DFT results

We ran r2SCAN+SOC on neutral V_Zn in W2Rh3Zn [#123] (calculated in a cell of 24 atoms) and found that its density of states within about 0.4 eV of the Fermi level is 0.656 states/eV per atom.
We ran HSE06 on Ru_V in V2GaC MAX phase (sublattice concentration 1/16) (remark: doubtful: it includes the strain energy of another functional's geometry) and found that its substitution energy is 1.17 eV.
We ran r2SCAN+D3(BJ) on a Rb2PdO2(010) slab [#36] (16.8 Å slab) and found that its electron affinity is 1.26 eV.
We ran r2SCAN+rVV10 on Bi_Ca in CaMnF6 [#149] (sublattice concentration 1/6) and found that its net spin moment of the cell is 19 μB and its largest spin moment on one atom is 2.721 μB.
We ran HSE06 on GaI2 [#5] (remark: doubtful) and found that its lattice constant b is 8.738 Å.
When ZnCP2 [#122] is calculated with r²SCAN, the volume is 24.0 Å³ per atom.
When neutral V_Pt (next to 6 Au and 6 Pt) in Pt3Au2 [#164] (calculated in a cell of 35 atoms) is calculated with HSE06, the density of states within about 0.4 eV of the Fermi level is 0.659 states/eV per atom.
We ran TM on CrPtPdNi [#22] and found that its density of states within about 0.4 eV of the Fermi level is 1.016 states/eV per atom and its largest spin moment on one atom is 2.573 μB.